Calculated properties

| Formula | System | Method | Remark | Result |
|---|---|---|---|---|
| low-density a-InGaZnO4 model with ρ = 5.24 g·cm⁻³ | Zn atom (bonded to 4 O; 3.40 Å from the defect) at an O vacancy (charge +2; the missing O was bonded to 1 In, 1 Ga and 1 Zn; nearest metals In at 2.6 Å, Zn at 2.9 Å and Zn at 3.4 Å) | HSE06 on r2SCAN geometries | such values missed their lab check; a learned potential made the glass; includes a lasting rearrangement of the glass | C_Q(⁶⁷Zn) -20.0 MHz |
| amorphous In-Ga-Zn oxide (In:Ga:Zn = 1:1:2) | Zn atom (bonded to 4 O at 1.95 to 2.03 Å), defect-free, quenched sample 4 | r2SCAN | such values missed their lab check; a learned potential made the glass | C_Q(⁶⁷Zn) 12.5 MHz; asymmetry parameter of the nuclear quadrupole interaction 0.68 |
| amorphous In-Ga-Zn oxide (In:Ga:Zn = 1:3:2) | Zn atom (bonded to 5 O; 2.50 Å from the defect) at an O vacancy (charge +2; the missing O was bonded to 1 In, 1 Ga and 2 Zn; nearest metals In at 2.4 Å, Zn at 2.5 Å, Zn at 2.8 Å, Ga at 3.0 Å and Ga at 3.3 Å) | LAK on r2SCAN geometries | such values missed their lab check; a learned potential made the glass | C_Q(⁶⁷Zn) 23.4 MHz |
| amorphous indium-zinc oxide (1:3 In:Zn) | Zn atom (bonded to 4 O; 3.99 Å from the defect) at an O vacancy (charge +2; the missing O was bonded to 1 In and 3 Zn; nearest metals Zn at 2.0 Å, Zn at 2.3 Å, In at 2.6 Å, Zn at 2.7 Å and Zn at 3.3 Å) | HSE06 on r2SCAN geometries | such values missed their lab check; a learned potential made the glass | C_Q(⁶⁷Zn) 21.4 MHz |
| amorphous oxide with a metal composition of In:Ga:Zn = 4:1:1 | Zn atom (bonded to 4 O; 2.43 Å from the defect) at interstitial H (charge +1; as a hydroxyl; nearest metals Zn at 2.4 Å, In at 2.5 Å, In at 2.6 Å, In at 2.7 Å and In at 2.7 Å) | r2SCAN | such values missed their lab check; a learned potential made the glass | C_Q(⁶⁷Zn) -17.5 MHz; asymmetry parameter of the nuclear quadrupole interaction 0.62 |
| amorphous In-Ga-Zn oxide (In:Ga:Zn = 1:3:6) | Zn atom (bonded to 3 O; 1.44 Å from the defect) at an O vacancy holding one H (charge -1; as H on metal; the missing O was bonded to 1 Ga and 3 Zn; nearest metals Zn at 1.4 Å, Zn at 1.4 Å, Zn at 1.6 Å, Zn at 3.4 Å and Zn at 3.4 Å) | HSE06 on r2SCAN geometries | such values missed their lab check; a learned potential made the glass; metals trap two of the electrons, and in HSE06 such forms are almost never as stable as charge +1 | C_Q(⁶⁷Zn) 22.1 MHz |
| amorphous oxide with a metal composition of In:Ga:Zn = 5:1:3 | Zn atom (bonded to 4 O at 1.93 to 2.01 Å), defect-free, quenched sample 4 | r2SCAN | such values missed their lab check; a learned potential made the glass; the sign means little, as η is near 1 | C_Q(⁶⁷Zn) 13.1 MHz; asymmetry parameter of the nuclear quadrupole interaction 0.97 |
| amorphous oxide with a metal composition of In:Ga:Zn = 5:1:6 | Zn atom (bonded to 5 O; to 4 O without the defect; 3.67 Å from the defect) at an O vacancy (charge 0; the missing O was bonded to 4 In; nearest metals In at 1.5 Å, In at 2.1 Å, In at 2.2 Å, In at 2.6 Å and Zn at 3.7 Å) | LAK on r2SCAN geometries | such values missed their lab check; a learned potential made the glass | C_Q(⁶⁷Zn) -23.1 MHz |
| amorphous oxide with a metal composition of In:Ga:Zn = 1:1:4 | Zn atom (bonded to 4 O; 3.97 Å from the defect) at an O vacancy holding two H (charge +2; as one H on metal and a hydroxyl; the missing O was bonded to 4 Zn; nearest metals Zn at 2.0 Å, Zn at 2.3 Å, Zn at 2.3 Å, Zn at 2.3 Å and Zn at 3.5 Å) | HSE06 on r2SCAN geometries | such values missed their lab check; a learned potential made the glass | C_Q(⁶⁷Zn) -16.9 MHz |